When neutral F at an interstitial site (F_{i}) in gray tin (tin) (32-atom cell) is calculated with DFT (PBE), the DOS within ~0.4 eV of E_F is 0.138 states/eV per atom.
When a neutral H vacancy in NiH in Fm-3m (32-atom cell) is calculated with r2SCAN+rVV10, the DOS within ~0.4 eV of E_F is 0.514 states/eV per atom.
When a neutral vacant Ir site (Va_{Ir}) in IrNb3 in Pm-3n, no. 223 (32-atom cell) is calculated with DFT (r2SCAN), the DOS within ~0.4 eV of E_F is 0.770 states/eV per atom.
We ran DFT (PBEsol) on Sr incorporated on the Ba sublattice (Sr_{Ba}) in Au5Ba in P6/mmm, no. 191 (1 in 6) (remark: doubtful) and found that its DOS within ~0.4 eV of E_F is 0.356 states/eV per atom.
We ran revPBE on L12-ordered CuAu3 and found that its DOS within ~0.4 eV of E_F is 0.287 states/eV per atom.
We ran DFT (PBEsol) on Fe incorporated on the Co sublattice (Fe_{Co}) in NiCoHfSi2 in I-4m2, no. 119 (1 in 5) and found that its DOS within ~0.4 eV of E_F is 0.649 states/eV per atom.
We ran DFT (PBEsol) on Sn incorporated on the Nb sublattice (Sn_{Nb}) in NbTaHfC3 in I4mm, no. 107 (1 in 5) and found that its DOS within ~0.4 eV of E_F is 0.288 states/eV per atom.
We ran DFT-LDA on Si2CGe in P3m1, no. 156 and found that its DOS within ~0.4 eV of E_F is 0.182 states/eV per atom.
We ran DFT (r2SCAN) on Al2Ga4N5P in P3m1, no. 156 and found that its DOS within ~0.4 eV of E_F is 0.040 states/eV per atom.
We ran DFT (PBEsol) on TiSi (titanium monosilicide) in Cmmm, no. 65 (under +1.2% of biaxial strain in the (100) plane) and found that its DOS within ~0.4 eV of E_F is 0.597 states/eV per atom.
We ran DFT (r2SCAN) on Zr incorporated on the Sc sublattice (Zr_{Sc}) in Sc2BC2 in I4/mmm, no. 139 (1 in 10) and found that its DOS within ~0.4 eV of E_F is 0.322 states/eV per atom.
We ran DFT (PBE) on a neutral vacant Ta site (Va_{Ta}) in NbTaCN in P3m1, no. 156 (36-atom cell) and found that its DOS within ~0.4 eV of E_F is 0.528 states/eV per atom.